Simulation summary

Calculations on Ba2Bi in I4/mmm with r²SCAN yield an average DOS within approximately ±0.2 eV of the Fermi level of 0.485 states/eV per atom.

With r²SCAN, we obtain for YNiSb in P63/mmc (remark: doubtful: the k-mesh, or the interpolation on it, may be too coarse) an average DOS within approximately ±0.2 eV of the Fermi level of 0.396 states/eV per atom.

With AM05, we obtain for Ag2ZnGeSeTe3 in Cm (on the lattice of Ag2CdGeSeTe3) an average DOS within approximately ±0.2 eV of the Fermi level of 0.123 states/eV per atom.

Calculations on ThCr2Si2-type LaNi2As2 (+0.75% biaxial strain in the (001) plane) with r²SCAN-L yield an average DOS within approximately ±0.2 eV of the Fermi level of 0.500 states/eV per atom.